According to r²SCAN0, copper zinc germanium selenide [I-4] has a formation enthalpy of -0.56 eV atom⁻¹.
Measurements on Fe4N (Pm-3m) find a formation enthalpy of -2.5 kcal/mol (298 K). At the optB88-vdW level, gamma′-Fe4N [Pm-3m] shows a formation enthalpy of -0.08 eV atom⁻¹.